Computed values

PBE run on Au2AsPO8 (space group C2), +1% biaxial strain in the (001) plane finished: length of lattice vector a = 7.957 Å, b = 6.321 Å, unit cell dimension c = 7.766 Å, density ρ = 5.396 g/cc, mean nearest-neighbour distance = 1.707 Å, shortest As nearest-neighbour distance = 1.733 Å
PBE+D3(BJ) run on W2MoVS8 (space group Pmm2), +0.75% biaxial strain in the (010) plane finished: length of lattice vector a = 3.174 Å, b = 11.88 Å, unit cell dimension c = 5.502 Å, density ρ = 6.170 g/cc, mean nearest-neighbour distance = 2.383 Å, shortest W nearest-neighbour distance = 2.387 Å
PBE run on Hf2Ti2VSi3 (space group Pm), +1.5% biaxial strain in the (010) plane finished: length of lattice vector a = 5.288 Å, b = 3.645 Å, unit cell dimension c = 6.965 Å, density ρ = 7.275 g/cc, mean nearest-neighbour distance = 2.553 Å, shortest Hf nearest-neighbour distance = 2.696 Å
PBEsol run on LuVIn (space group Fmm2), +0.75% biaxial strain in the (010) plane finished: length of lattice vector a = 4.850 Å, b = 4.810 Å, unit cell dimension c = 10.71 Å, density ρ = 9.059 g/cc, mean nearest-neighbour distance = 2.894 Å, shortest Lu nearest-neighbour distance = 2.963 Å
PBEsol run on scandium tantalate (space group P-4m2), at 7.5 GPa finished: length of lattice vector a = 3.455 Å, unit cell dimension c = 5.055 Å, density ρ = 7.977 g/cc, mean nearest-neighbour distance = 2.009 Å, shortest Ta nearest-neighbour distance = 1.976 Å, maximum distance from Ta to its first-shell neighbors = 1.976 Å
PBEsol run on LaLuAl2O6 (space group R32), +2.4% biaxial strain in the (0001) plane finished: length of lattice vector a = 5.412 Å, unit cell dimension c = 12.65 Å, density ρ = 7.200 g/cc, mean nearest-neighbour distance = 2.000 Å, shortest La nearest-neighbour distance = 2.390 Å, maximum distance from La to its first-shell neighbors = 2.390 Å
PBE run on sodium niobate (space group R3m), -1.5% biaxial strain in the (0001) plane finished: length of lattice vector a = 5.547 Å, unit cell dimension c = 7.061 Å, density ρ = 4.339 g/cc, maximum distance from O to its first-shell neighbors = 2.106 Å, lattice strain perpendicular to the (0001) planes = 1.321 %; vs experiment: unstrained NaNbO3 (perovskite type): density = 4.556 g/cm³ (X-ray cell volume)
PBE run on TaWC2 (space group R-3m), +1.2% uniaxial strain along [0001] finished: length of lattice vector a = 3.124 Å, unit cell dimension c = 15.49 Å, density ρ = 14.79 g/cc, mean nearest-neighbour distance = 2.213 Å, shortest Ta nearest-neighbour distance = 2.229 Å, maximum distance from Ta to its first-shell neighbors = 2.229 Å